DFT (r2SCAN) gives an O atom (bonded to 2 In and 1 Zn; 3.41 Å from the defect) at an O vacancy holding two H (charge +2; as one H on metal and a hydroxyl; the missing O was bonded to 2 In and 2 Zn; nearest metals Zn at 1.9 Å, Zn at 2.0 Å, In at 2.3 Å, In at 2.7 Å and Ga at 3.5 Å) in underdense amorphous InGaZnO4 of density 5.24 g/cm³ (remark: not checked against measurements; a learned potential made the glass; without the cell's charged background, about 0.2 eV higher per unit of positive charge; with the core hole its sign may differ) an O 1s binding energy shift without final-state effects, relative to the O average in the defect-free film of 0.37 eV and a ΔE_B(O 1s, initial state) with respect to the same site in the defect-free cell of -0.02 eV.